{"compound": "aqueous complexation reaction [Ga(H₂O)₆]³⁺ + C₅HF₆O₂⁻ = [Ga(C₅HF₆O₂)(H₂O)₄]²⁺ + 2 H₂O", "system": "ligand, in any protonation state: hexafluoroacetylacetonate", "method": "PBE0-D3(BJ)/SMD//B3LYP-D4 with 12 explicit outer waters", "remark": "the same calculation in ωB97M-V/SMD missed its lab check; the method's mean absolute error on like measurements is 2.2 log units", "log₁₀ K_bind (25 °C)": 2.9}
{"compound": "complexation equilibrium [Zn(C₂O₄)(H₂O)₄](aq) + C₂O₄²⁻(aq) ⇌ [Zn(C₂O₄)₂(H₂O)]²⁻(aq) + 3 H₂O", "system": "ligand, in any protonation state: oxalate", "method": "r²SCAN-D4/SMD//B3LYP-D4 with no outer waters", "remark": "the same calculation in ωB97M-V/SMD missed its lab check; the method's mean absolute error on like measurements is 8.8 log units", "log₁₀ K_bind (25 °C)": 11.2}
{"compound": "reaction of [Cu(H₂O)₄]⁺ with C₃H₃N₂⁻ in water yielding dissolved [Cu(C₃H₄N₂)(OH)] plus 3 H₂O", "system": "ligand, in any protonation state: imidazole", "method": "ωB97M-V/SMD//B3LYP-D4 with no outer waters", "remark": "this method missed its lab check; the method's mean absolute error on like measurements is 8.1 log units", "log₁₀ K_bind (25 °C)": 18.1, "Δ_rG⦵(25 °C) [kJ mol⁻¹]": -103.4}
{"compound": "aqueous-phase reaction [Ni(C₂H₇NO)(H₂O)₄]²⁺ + C₂H₇NO → [Ni(C₂H₇NO)₂(H₂O)₂]²⁺ + 2 H₂O", "system": "ligand, in any protonation state: ethanolamine", "method": "r²SCAN-D4/SMD//B3LYP-D4 with no outer waters", "remark": "the same calculation in ωB97M-V/SMD missed its lab check; the method's mean absolute error on like measurements is 8.8 log units", "log₁₀ K_bind (25 °C)": 6.3}
{"compound": "[Mn(H₂O)₆]^3+ + NH₃ <=> [Mn(NH₃)(H₂O)₅]^3+ + H₂O (aqueous)", "method": "PBE0-D3(BJ)/SMD//B3LYP-D4 with 12 explicit outer waters", "remark": "the same calculation in ωB97M-V/SMD missed its lab check; the method's mean absolute error on like measurements is 2.2 log units", "log₁₀ K_bind (25 °C)": 6.5}
{"compound": "aqueous equilibrium [Cd(HO2)2(H2O)5] + HO2⁻ ⇌ [Cd(HO2)3(H2O)2]⁻ + 3 H2O", "system": "ligand, in any protonation state: peroxide", "method": "PBE0-D3(BJ)/SMD//B3LYP-D4 with 12 explicit outer waters", "remark": "the same calculation in ωB97M-V/SMD missed its lab check; the method's mean absolute error on like measurements is 2.2 log units", "log₁₀ K_bind (25 °C)": 0.1}
{"compound": "aqueous-phase reaction [Ru(H₂O)₆]²⁺ + C₂H₇NO → [Ru(C₂H₇NO)(H₂O)₄]²⁺ + 2 H₂O", "system": "ligand, in any protonation state: ethanolamine", "method": "DLPNO-CCSD(T)/CBS//B3LYP-D4 plus ωB97M-V/SMD solvation with no outer waters", "remark": "the same calculation in ωB97M-V/SMD missed its lab check; the method's mean absolute error on like measurements is 9.5 log units", "log₁₀ K_bind (25 °C)": 13.6}
{"compound": "ligand-exchange equilibrium [Ru(H₂O)₆]³⁺ + C₈H₄O₄²⁻ ⇄ [Ru(C₈H₅O₄)(OH)(H₂O)₄]⁺ + H₂O in aqueous medium", "system": "ligand, in any protonation state: phthalate", "method": "r²SCAN-D4/SMD//B3LYP-D4 with 12 explicit outer waters", "remark": "the same calculation in ωB97M-V/SMD missed its lab check; the method's mean absolute error on like measurements is 1.9 log units", "log₁₀ K_bind (25 °C)": 9.0}
{"compound": "[In(C₃H₄N₂)(H₂O)₅]^3+ + C₃H₄N₂ <=> [In(C₃H₄N₂)₂(H₂O)₄]^3+ + H₂O (aqueous)", "system": "ligand, in any protonation state: pyrazole", "method": "PBE0-D3(BJ)/SMD//B3LYP-D4 with 12 explicit outer waters", "remark": "the same calculation in ωB97M-V/SMD missed its lab check; the method's mean absolute error on like measurements is 2.2 log units", "log₁₀ K_bind (25 °C)": 2.1}
{"compound": "solution-phase binding step F⁻ + [MoF₄(H₂O)₂]⁻ ⇄ [MoF₅(H₂O)]²⁻ + H₂O (solvent: water)", "method": "r²SCAN-D4/SMD//B3LYP-D4 with 12 explicit outer waters", "remark": "the same calculation in ωB97M-V/SMD missed its lab check; the method's mean absolute error on like measurements is 1.9 log units", "log₁₀ K_bind (25 °C)": -3.0}
{"compound": "the aqueous equilibrium [Cu(H2O)6]²⁺ + C6H5O⁻ ⇌ [Cu(C6H5O)(H2O)5]⁺ + H2O", "system": "ligand, in any protonation state: phenolate", "method": "PBE0-D3(BJ)/SMD//B3LYP-D4 with 12 explicit outer waters", "remark": "the same calculation in ωB97M-V/SMD missed its lab check; the method's mean absolute error on like measurements is 2.2 log units", "log₁₀ K_bind (25 °C)": 4.7}
{"compound": "solution-phase binding step F⁻ + [FeF₄(H₂O)₂]⁻ ⇄ [FeF₅(H₂O)]²⁻ + H₂O (solvent: water)", "method": "r²SCAN-D4/SMD//B3LYP-D4 with no outer waters", "remark": "the same calculation in ωB97M-V/SMD missed its lab check; the method's mean absolute error on like measurements is 8.8 log units", "log₁₀ K_bind (25 °C)": 10.0}
{"compound": "the aqueous equilibrium [Co(H2O)6]³⁺ + Cl⁻ ⇌ [CoCl(H2O)5]²⁺ + H2O", "method": "ωB97M-V/SMD//B3LYP-D4 with no outer waters", "remark": "this method missed its lab check; the method's mean absolute error on like measurements is 8.1 log units", "log₁₀ K_bind (25 °C)": 14.4, "Δ_rG⦵(25 °C) [kJ mol⁻¹]": -82.4}
{"compound": "[Ga(H₂O)₆]³⁺(aq) + H₃SiO₄⁻(aq) ⇌ [Ga(H₃SiO₄)(H₂O)₅]²⁺(aq) + H₂O", "system": "ligand, in any protonation state: silicate", "method": "LC-ωPBE-D3(BJ)/SMD//B3LYP-D4 with no outer waters", "remark": "the same calculation in ωB97M-V/SMD missed its lab check; the method's mean absolute error on like measurements is 8.8 log units", "log₁₀ K_bind (25 °C)": 20.0}
{"compound": "[In(H₂O)₆]^3+ + CH₄N₂S <=> [In(CH₄N₂S)(H₂O)₅]^3+ + H₂O (aqueous)", "system": "ligand, in any protonation state: thiourea", "method": "LC-ωPBE-D3(BJ)/SMD//B3LYP-D4 with no outer waters", "remark": "the same calculation in ωB97M-V/SMD missed its lab check; the method's mean absolute error on like measurements is 8.8 log units", "log₁₀ K_bind (25 °C)": 3.4}
{"compound": "reaction [Zn(H₂O)₆]²⁺ + HS⁻ ⇌ [Zn(HS)(H₂O)₄]⁺ + 2 H₂O in aqueous solution", "system": "ligand, in any protonation state: sulfide", "method": "r²SCAN-D4/SMD//B3LYP-D4 with 12 explicit outer waters", "remark": "the same calculation in ωB97M-V/SMD missed its lab check; the method's mean absolute error on like measurements is 1.9 log units", "log₁₀ K_bind (25 °C)": 5.8}